{"formula": "CuSbSn2", "sg": "R3m, #160", "xc": "r2SCAN+SOC", "remark": "doubtful", "mean Fermi velocity [10⁵ m/s]": 8.722}
{"formula": "MgZr3", "sg": "Pm-3m", "xc": "DFT (PBEsol)", "remark": "doubtful", "mean Fermi velocity [10⁵ m/s]": 2.278}
{"formula": "CaGe", "sg": "Cmcm, #63", "xc": "DFT-LDA", "remark": "doubtful", "mean Fermi velocity [10⁵ m/s]": 3.826}
{"formula": "In2Se", "sg": "P-3m1", "case": "on the lattice of In2Te", "xc": "r2SCAN meta-GGA", "remark": "doubtful", "mean Fermi velocity [10⁵ m/s]": 5.019}
{"formula": "Au2MgMo", "sg": "P4/mmm, #123", "xc": "DFT-LDA", "mean Fermi velocity [10⁵ m/s]": 5.722}
{"formula": "CaPt2Y", "sg": "P4/mmm, #123", "case": "+1.5% uniaxial strain along [001]", "xc": "DFT (PBEsol)", "remark": "doubtful", "mean Fermi velocity [10⁵ m/s]": 6.739}
{"formula": "CuInMgSn", "sg": "P3m1, #156", "xc": "DFT-LDA", "remark": "doubtful", "mean Fermi velocity [10⁵ m/s]": 9.281}
{"formula": "MgScIrPt", "sg": "F-43m", "xc": "r2SCAN meta-GGA", "mean Fermi velocity [10⁵ m/s]": 4.705, "shear modulus (Hill average) [GPa]": 36.90, "Young's modulus (Hill average) [GPa]": 102.7, "elastic constant C11 [GPa]": 167.9, "elastic constant C12 [GPa]": 151.5, "elastic constant C44 [GPa]": 87.66}
{"formula": "LaAlSn", "sg": "P-6m2", "xc": "SCAN", "remark": "doubtful", "mean Fermi velocity [10⁵ m/s]": 3.566}
{"formula": "SrCaZnGa", "sg": "F-43m", "case": "on the lattice of SrCaMgGa", "xc": "AM05", "remark": "doubtful", "mean Fermi velocity [10⁵ m/s]": 5.879}
{"formula": "InIr2Sn", "sg": "P4/mmm, #123", "xc": "r2SCAN meta-GGA", "remark": "doubtful", "mean Fermi velocity [10⁵ m/s]": 9.510}
{"formula": "SrAg2In", "sg": "F-43m", "xc": "r2SCAN meta-GGA", "remark": "doubtful", "mean Fermi velocity [10⁵ m/s]": 6.376}